Simulation summary

1. Al2GaB3N3P3 [P31m]: PBE lattice constant a 5.515 Å, lattice constant c 5.357 Å, density 3.425 g/cm³, mean distance to the nearest neighbour 1.780 Å, mean distance from Al to its 3 nearest neighbours 1.910 Å
2. Al2Ti [I4_1/amd, #141]: LDA density of states within about 0.4 eV of the Fermi level 0.439 states/eV per atom